Crystal; Space group; Functional; ΔH_f [eV per atom]
antiperovskite Sr3SnO; Pm-3m; HSE06; -1.57
Cs2Pb3S4; R3; r2SCAN; -0.78
Cs3PdH3; P4/mmm; r2SCAN+rVV10; -0.27
Si4H11Cl3; P1; r2SCAN+D4; -0.18
ZrSnO4; P2/c; r2SCAN; -2.77
CuGaSnS4; Imma; r2SCAN; -0.57
Tl3YF6; P21/c; r2SCAN; -2.88
Li2BaAs2; Immm; HSEsol; -0.73